When a Ge monovacancy in the vicinity of the Si0.75Ge0.25(110)/SiO2 interface with Si0.75Ge0.25 epitaxially strained to Si (2.9 Å into the Si0.75Ge0.25 from interface 1, at a site bonded to 1 Ge + 3 Si) is calculated with hybrid DFT (HSE06) (remark: one site in one model), the total spin moment in charge state -1 is 1 Bohr magnetons, the d_min(Si-Ge) across the vacancy, q = -1 is 2.73 angstrom and the Hirshfeld spin on the main spin-bearing atom, Si, q = -1 is 0.23 Bohr magnetons.
We ran hybrid DFT (HSE06) on interstitial-type O defect near the boundary of non-crystalline HfO2 on non-crystalline In2O3 (1.7 Å into the amorphous HfO2 from interface 2, bonded to 2 In + 1 O at charge +2, bonded to 2 Hf + 1 In at charge -2) (remark: one site in one model) and found that its total spin moment in charge state 0 is 0.00 Bohr magnetons, its shortest bond length of the O atom, to O, charge state 0 is 1.458 angstrom and its IAO partial charge on O (charge state 0) is -0.40 e.
We ran hybrid DFT (HSE06) on a V_O–H complex near the SiO2/GaN(1-100) interface (0.7 Å into the amorphous SiO2 from interface 1) (remark: one site in one model; the passivant doesn't stay bonded at the defect) and found that its total spin moment in charge state +3 is 0.00 Bohr magnetons, its H–O bond length, the shortest bond of the H atom, in charge state +3 is 1.019 angstrom and its IAO partial charge on H (charge state +3) is 0.39 e.
When missing O atom with F added, near the boundary of amorphous ZrO2 on amorphous Al2O3 (5.2 Å into the amorphous Al2O3 from interface 1) is calculated with hybrid DFT (HSE06) (remark: one site in one model), the total spin moment in charge state +2 is 1 Bohr magnetons, the F–Al bond length, the shortest bond of the F atom, in charge state +2 is 1.786 angstrom, the IAO partial charge on F (charge state +2) is -0.47 e and the Hirshfeld spin on the main spin-bearing atom, O, q = +2 is 0.79 Bohr magnetons.
When a V_O–H complex near the interface of Al2O3 with As-terminated GaAs(001) (1.8 Å into the amorphous Al2O3 from interface 1, the upper As-terminated (001) face of GaAs against Al2O3) is calculated with hybrid DFT (HSE06) (remark: one site in one model), the total spin moment in charge state +1 is 0.00 Bohr magnetons, the H–Al bond length, the shortest bond of the H atom, in charge state +1 is 1.655 angstrom and the IAO partial charge on H (charge state +1) is -0.24 e.
We ran hybrid DFT (HSE06) on interstitial-type C defect near the boundary of non-crystalline Al2O3 on non-crystalline InGaZn4O7 (5.7 Å into the amorphous InGaZn4O7 from interface 2, bonded to 3 O at charge +4, bonded to 1 In + 2 O at charge +2) (remark: one site in one model; its depth differs with its charge) and found that its total spin moment in charge state +4 is 0.00 Bohr magnetons, its C–O bond length, the shortest bond of the C atom, in charge state +4 is 1.260 angstrom and its IAO partial charge on C (charge state +4) is 0.70 e.
We ran hybrid DFT (HSE06) on missing O atom with H added, near the boundary of amorphous HfO2 on amorphous Al2O3 (5.0 Å into the amorphous Al2O3 from interface 1) (remark: one site in one model) and found that its total spin moment in charge state +1 is 0.00 Bohr magnetons, its H–Al bond length, the shortest bond of the H atom, in charge state +1 is 1.729 angstrom and its IAO partial charge on H (charge state +1) is -0.26 e.
When interstitial hydrogen near the HfO2/Si(001) heterointerface (0.1 Å into the amorphous HfO2 from interface 2, the lower (001) face of Si against HfO2, bonded to 1 O at charge +1, bonded to 1 H at charge -1) is calculated with hybrid DFT (HSE06) (remark: one site in one model; its depth differs with its charge), the total spin moment in charge state +1 is 0.00 Bohr magnetons, the H–O bond length, the shortest bond of the H atom, in charge state +1 is 0.961 angstrom and the IAO partial charge on H (charge state +1) is 0.40 e.
We ran hybrid DFT (HSE06) on interstitial hydrogen near the GeO2/Ge(001) heterointerface (0.3 Å into the amorphous GeO2 from interface 2, bonded to 1 O at charge +1, bonded to 1 O at charge -1) (remark: one site in one model) and found that its total spin moment in charge state +1 is 0.00 Bohr magnetons, its H–O bond length, the shortest bond of the H atom, in charge state +1 is 0.994 angstrom and its IAO partial charge on H (charge state +1) is 0.40 e.
We ran HSE06+D3(BJ) on W on Hf's site near the interface of amorphous HfO2 on monolayer WSe2 (1.8 Å into the amorphous HfO2 from interface 1, at a site bonded to 5 O) (remark: one site in one model) and found that its total spin moment in charge state -1 is 1 Bohr magnetons, its W–O bond length, the shortest bond of the W atom, in charge state -1 is 1.808 angstrom, its IAO partial charge on W (charge state -1) is 1.24 e and its Hirshfeld spin on the main spin-bearing atom, W, q = -1 is 0.77 Bohr magnetons.
When an Al dangling bond (backed by three N) with Mg in place of the Al near the interface of Si3N4 on the polar faces of Al0.25Ga0.75N (0.7 Å into the Al0.25Ga0.75N from interface 1, the metal face, (0001), of Al0.25Ga0.75N against Si3N4) is calculated with hybrid DFT (HSE06) (remark: one site in one model), the total spin moment in charge state 0 is 0.00 Bohr magnetons, the Mg–N bond length, the shortest bond of the Mg atom, in charge state 0 is 1.993 angstrom and the IAO partial charge on Mg (charge state 0) is 1.62 e.
We ran hybrid DFT (HSE06) on a Si vacancy near the interface of SiO2 on the polar faces of 4H-SiC (model 3) (0.6 Å into the 4H-SiC from interface 1, the Si face, (0001), of 4H-SiC against SiO2, at a site bonded to 3 C + 1 O) (remark: one site in one model) and found that its total spin moment in charge state -1 is 1 Bohr magnetons, its d_min(O-C) across the vacancy, q = -1 is 2.79 angstrom and its Hirshfeld spin on the main spin-bearing atom, C, q = -1 is 0.56 Bohr magnetons.
We ran hybrid DFT (HSE06) on a •N≡Si2Ga dangling bond with an added F, near the interface of Si3N4 on polar-face GaN (1.1 Å into the amorphous Si3N4 from interface 1, the Ga face, (0001), of GaN against Si3N4) (remark: one site in one model; the defect moves or rebonds away from this site) and found that its total spin moment in charge state 0 is 0.00 Bohr magnetons, its F–N bond length, the shortest bond of the F atom, in charge state 0 is 1.435 angstrom and its IAO partial charge on F (charge state 0) is -0.23 e.
When one N atom on free-standing monolayer h-BN with a four-atom hole (one N and its three neighbours) whose 6 rim atoms are replaced by O (where it lands) is calculated with HSE06-D3(BJ) on r2SCAN+rVV10 geometries, the magnetic moment from the integrated net spin density is 3 Bohr magnetons and the calculated Γ-point band gap (68-atom sheet supercell) is 4.92 eV.
When an O vacancy near the interface of amorphous SiO2 on single-layer MoS2 (3.2 Å into the amorphous SiO2 from interface 2, at a site bonded to 2 Si) is calculated with HSE06+D3(BJ) (remark: one site in one model), the total spin moment in charge state 0 is 0.00 Bohr magnetons and the smallest Si-Si interatomic distance across the vacant site (charge state 0) is 2.40 angstrom.
When Si on Al's site near the interface of amorphous Al2O3 on amorphous SiO2 (1.7 Å into the amorphous Al2O3 from interface 2, at a site bonded to 4 O) is calculated with hybrid DFT (HSE06) (remark: one site in one model), the total spin moment in charge state 0 is 1 Bohr magnetons, the Si–O bond length, the shortest bond of the Si atom, in charge state 0 is 1.607 angstrom, the IAO partial charge on Si (charge state 0) is 1.78 e and the Hirshfeld spin on the main spin-bearing atom, Al, q = 0 is 0.28 Bohr magnetons.
When an O-vacancy complex with 2 N in place of 2 neighboring O, near the interface between amorphous La2O3 and the amorphous SiO2 beneath it (1.8 Å into the amorphous La2O3 from interface 1) is calculated with hybrid DFT (HSE06) (remark: one site in one model; involves a charge at which two N have bonded as N2 or its anion; the defect moves or rebonds away from this site), the total spin moment in charge state +4 is 0.00 Bohr magnetons.
We ran hybrid DFT (HSE06) on C on O's site with added H near the interface of amorphous SiO2 on β-Ga2O3(-201) (3.2 Å into the β-Ga2O3 from interface 1) (remark: one site in one model; the passivant doesn't stay bonded at the defect; its depth differs with its charge) and found that its total spin moment in charge state +7 is 0.00 Bohr magnetons.
When a V_O–2F complex near the Si4O5N2/Si(001) interface (1.5 Å into the amorphous Si4O5N2 from interface 1) is calculated with hybrid DFT (HSE06) (remark: one site in one model), the total spin moment in charge state 0 is 0.00 Bohr magnetons.
We ran hybrid DFT (HSE06) on an As vacancy in the interfacial region between HfO2 and the In-terminated InAs(001) substrate (5.0 Å into the InAs from interface 1, the upper cation-terminated (001) face of InAs against HfO2, at a site bonded to 4 In) (remark: one site in one model) and found that its total spin moment in charge state +2 is 1 Bohr magnetons, its smallest In-In interatomic distance across the vacant site (charge state +2) is 4.29 angstrom and its Hirshfeld spin on the main spin-bearing atom, In, q = +2 is 0.40 Bohr magnetons.
We ran HSE06+D3(BJ) on an O dangling bond (backed by one Al and one H) with Cl in place of the O near the interface of amorphous Al2O3 on monolayer WSe2 (0.8 Å into the amorphous Al2O3 from interface 2) (remark: one site in one model) and found that its total spin moment in charge state 0 is 0.00 Bohr magnetons, its Cl–Al bond length, the shortest bond of the Cl atom, in charge state 0 is 2.182 angstrom and its IAO partial charge on Cl (charge state 0) is -0.39 e.
When a Si dangling bond (backed by three Si) with added O near the interface of nitrided SiO2 on Si(001) (1.4 Å into the Si from interface 1) is calculated with hybrid DFT (HSE06) (remark: one site in one model; the passivant also bonds to other atoms; the defect moves or rebonds away from this site), the total spin moment in charge state +1 is 0.00 Bohr magnetons, the O–Si bond length, the shortest bond of the O atom, in charge state +1 is 1.602 angstrom and the IAO partial charge on O (charge state +1) is -0.85 e.
When N on O's site near the interface of amorphous Al2O3 on amorphous InGaZnO4 (0.6 Å into the amorphous InGaZnO4 from interface 2, at a site bonded to 1 Al + 1 Ga + 1 In) is calculated with hybrid DFT (HSE06) (remark: one site in one model), the total spin moment in charge state +3 is 2 Bohr magnetons, the N–O bond length, the shortest bond of the N atom, in charge state +3 is 1.231 angstrom, the IAO partial charge on N (charge state +3) is -0.10 e and the Hirshfeld spin on the main spin-bearing atom, N, q = +3 is 0.97 Bohr magnetons.
When interstitial hydrogen near the interface of SiO2 with Si0.5Ge0.5(001) pseudomorphically strained to Si (0.6 Å into the amorphous SiO2 from interface 1, bonded to 2 Si at charge +1, bonded to 1 Si at charge -1) is calculated with hybrid DFT (HSE06) (remark: one site in one model; its rebonding leaves an atom further out short of a bond), the total spin moment in charge state -1 is 0.00 Bohr magnetons, the H–Si bond length, the shortest bond of the H atom, in charge state -1 is 1.504 angstrom and the IAO partial charge on H (charge state -1) is -0.14 e.
When interstitially incorporated H close to where an amorphous Al2O3 film meets a single layer of MoS2 (0.4 Å into the monolayer MoS2 from interface 2, bonded to 1 S at charge +1, bonded to 1 S at charge -1) is calculated with HSE06+D3(BJ) (remark: one site in one model), the total spin moment in charge state -1 is 0.00 Bohr magnetons, the H–S bond length, the shortest bond of the H atom, in charge state -1 is 1.390 angstrom and the IAO partial charge on H (charge state -1) is 0.03 e.
We ran hybrid DFT (HSE06) on H-decorated C_Si near the (001) Si–Si3N4 interface (3.8 Å into the Si from interface 1) (remark: one site in one model) and found that its total spin moment in charge state 0 is 1 Bohr magnetons and its Hirshfeld spin on the main spin-bearing atom, Si, q = 0 is 0.23 Bohr magnetons.
When one Cl guest atom on free-standing monolayer 1H-MoS2 in which one S of the top face is swapped for O (where it lands from above) is calculated with RPBE-D3(0) on r2SCAN+rVV10 geometries, the magnetic moment from the integrated net spin density is 1 Bohr magnetons.
We ran hybrid DFT (HSE06) on S-substitutional Si in freestanding ML 1T-ZrS2 (remark: such sites, shapes and spins missed their lab check) and found that its net spin magnetic moment (q = +2) is 0.0 Bohr magnetons, its nearest-neighbour Si–S distance in charge state +2 is 2.30 angstrom, its vertical distance of Si above the outermost atomic plane, charge +2 is 0.62 angstrom, its Bader net charge on silicon in charge state +2 is 0.63 e, its net spin magnetic moment (q = 0) is 0.0 Bohr magnetons and its nearest-neighbour Si–S distance in charge state 0 is 2.20 angstrom.
When Ga-for-Si substitution near the interface of a-SiO2 capping a-InGaZnO4 (model 2) (2.8 Å into the amorphous SiO2 from interface 1, at a site bonded to 4 O) is calculated with hybrid DFT (HSE06) (remark: one site in one model), the total spin moment in charge state +1 is 0.00 Bohr magnetons, the Ga–O bond length, the shortest bond of the Ga atom, in charge state +1 is 1.748 angstrom and the IAO partial charge on Ga (charge state +1) is 1.26 e.
We ran hybrid DFT (HSE06) on the V_O + 2H defect close to the orthorhombic Hf0.5Zr0.5O2(100)/amorphous Al2O3 interface (0.0 Å into the amorphous Al2O3 from interface 1) (remark: one site in one model) and found that its total spin moment in charge state +2 is 0.00 Bohr magnetons.
When an isolated F atom on free-standing pristine single-layer 1H-MoS2 (at the transition state for passing through) is calculated with HSE06-D3(BJ) on r2SCAN+rVV10 geometries (remark: bonds of the sheet break open), the magnetic moment from the integrated net spin density is 1 Bohr magnetons, the m_opp,max within the PAW sphere is 0.42 Bohr magnetons, the largest on-site moment in the PAW sphere, magnitude is 0.69 Bohr magnetons and the calculated Γ-point band gap (81-atom sheet supercell) is 0.79 eV.
We ran hybrid DFT (HSE06) on near-interfacial arsenic vacancy in the HfO2/GaAs(110) system (7.1 Å into the GaAs from interface 1, the upper (110) face of GaAs against HfO2, at a site bonded to 4 Ga) (remark: one site in one model) and found that its total spin moment in charge state -1 is 0.00 Bohr magnetons and its smallest Ga-Ga interatomic distance across the vacant site (charge state -1) is 2.76 angstrom.